Simulation summary

amorphous multicomponent oxide with In, Ga and Zn cations in a mole ratio of 4:1:1, O atom (bonded to 1 In, 1 Ga and 2 Zn; 3.02 Å from the defect) at an O vacancy holding one H (charge +1; as H on metal; the missing O was bonded to 2 In, 1 Ga and 1 Zn; nearest metals Ga at 1.6 Å, Zn at 2.1 Å, In at 2.4 Å, In at 2.5 Å and Ga at 3.2 Å) by HSE06 on r2SCAN geometries (remark: such values missed their lab check; a learned potential made the glass) → electric quadrupole coupling constant C_Q of the O-17 nucleus 3.37 MHz